DFT-PBE predicts that HfNb2O8Zr (P-4m2) (+2% isotropic strain within the (001) plane) has a mean atomic volume of 11.4 Å3/atom. DFT-PBE predicts that CoPd (P-6m2) (at the lattice parameters of CoFe) has an average distance from each atom to its closest neighbor of 2.418 Å and an average of the 12 shortest interatomic distances from the Pd site of 2.436 Å. SevenNet-0 (machine-learned potential) gives C3NbTa2 (P-3m1) an E_f of -0.61 eV/atom. DFT-PBE gives AlB4Nb (Pmmm) (+1.2% isotropic strain within the (100) plane) a mean atomic volume of 9.0 Å3/atom. PET-MAD-S 1.6 (machine-learned potential) gives CdHgSeTe (R3m) (+1% biaxial strain in the (0001) plane) an energy difference ΔE with respect to the unstrained lattice of 1.306 meV atom⁻¹ and a half-trace of the in-plane stress tensor (compression negative) of 0.671 GPa. DFT-PBE predicts that Al4As3P (P3m1) has a bulk modulus K of 71 GPa. DFT (LDA) predicts that Cs2F6NiTl (Fm-3m) has a magnetic moment of 0.10 Bohr magnetons per atom. PET-OMAD-S (machine-learned potential) predicts that In4S5Se (C2) (-0.5% uniaxial strain along [100]) has an energy difference ΔE with respect to the unstrained lattice of 0.127 meV atom⁻¹ and a uniaxial normal stress (compression negative) of -0.364 GPa. DFT-PBEsol predicts that Cd2SSe (P4/mmm) has a lowest q = 0 optical phonon frequency ν_opt (minus sign if imaginary) of 38.85 cm⁻¹. DFT-PBE predicts that HfZr2TiN4 (Pmm2) has an a-axis lattice constant of 3.186 Å, a lattice constant b of 4.514 Å, a lattice parameter c of 6.375 Å, a density of 8.419 g cm⁻³, an average distance from each atom to its closest neighbor of 2.222 Å and a shortest Ti–neighbor distance in the first coordination shell of 2.189 Å. DFT-PBEsol gives In2O3 (P3121) (-1% isotropic strain within the (11-20) plane) (remark: doubtful) a direction-averaged hole mass mh (harmonic mean) of 1.947 m_0. DFT-HSE06 gives Hf2O7Pb3 (I4/mmm) (1.5 GPa) a calculated smallest direct gap of 3.053 eV. DFT-PBEsol predicts that HfN3TiZr (Imm2) (+1.5% uniaxial deformation along [100]) has a mean density of states in a window of roughly ±0.2 eV centred on EF of 0.375 states/eV per atom, an energy difference ΔE with respect to the unstrained lattice of 2.929 meV atom⁻¹ and a uniaxial normal stress (compression negative) of 5.691 GPa. DFT-r2SCAN gives an atomically thin sheet of GeSSb2Te3 (uniaxially strained in-plane by +1.5%, normal to a shortest lattice vector) (remark: doubtful: the k-points may have missed a band edge, or a crossing of bands) a direction-averaged hole mass mh (harmonic mean) of 0.234 m_0. PET-OMat-S (machine-learned potential) predicts that In2Ga3TiSb6 (Pmm2) has a Hill shear modulus of 15.23 GPa and a VRH Young's modulus of 40.63 GPa. DFT-PBE predicts that FePt3 (Pm-3m) (at the lattice parameters of Pt3Sn) has an average distance from each atom to its closest neighbor of 2.871 Å and an average of the 12 shortest interatomic distances from the Fe site of 2.871 Å. mBJ predicts that InO4P (Cmmm) has a direction-averaged hole mass mh (harmonic mean) of 1.888 m_0. MS2 predicts that CdPbTe2 (Cm) (remark: doubtful: it includes the strain energy of another functional's geometry) has an E_f of -0.32 eV/atom. DFT-r2SCAN gives NaMnVF6 (P42nm) (-0.5% biaxial strain in the (001) plane) (remark: doubtful: the run may have ended in a false, metastable or unconverged electronic or spin state) a mean density of states in a window of roughly ±0.4 eV centred on EF of 0.359 states/eV per atom and a spin polarization P close to the Fermi level of 100 %. DFT-r2SCAN predicts that CaO6PbSrTi (I-4) has a mean atomic volume of 12.9 Å3/atom. DFT-r2SCAN predicts that orthorhombic perovskite GaO3Y has a mean atomic volume of 11.0 Å3/atom. DFT-PBEsol gives SiTi (Cmmm) (+1% isotropic strain within the (010) plane) (remark: without LO-TO splitting) a maximum zone-center phonon frequency (no LO-TO splitting) of 355 cm⁻¹. EAM (force field) gives AlCuTi2 (P4/mmm) (remark: without LO-TO splitting) a maximum zone-center phonon frequency (no LO-TO splitting) of 285 cm⁻¹. DFT (LDA) predicts that Lu2CoAl8 (P4/mmm) (at 12 GPa) has a mean density of states in a window of roughly ±0.4 eV centred on EF of 0.288 states/eV per atom.